{"compound": "wolframite InTaO4", "space_group": "P2/c", "method": "DFT-PBEsol", "shear modulus (Hill average) [GPa]": 71.52, "Young's modulus (Hill average) [GPa]": 189.6, "Poisson's ratio (Hill average)": 0.326, "longitudinal speed of sound in a polycrystal [km/s]": 5.799, "transverse speed of sound in a polycrystal [km/s]": 2.949}
{"compound": "MnRu2Sb", "space_group": "Fm-3m", "method": "DFT (LDA)", "volume [Å³ per atom]": 14}
{"compound": "tetragonal CsK4CuO2S", "space_group": "P4/mmm", "method": "MS-B86bl", "volume [Å³ per atom]": 30}
{"compound": "monoclinic Cu2GeSTeSe", "space_group": "P2_1", "system": "on the lattice of Cu2SnSTeSe", "method": "DFT (r2SCAN)", "mean distance to the nearest neighbour [Å]": 2.395, "mean distance from the Ge site to its 4 nearest neighbours [Å]": 2.482}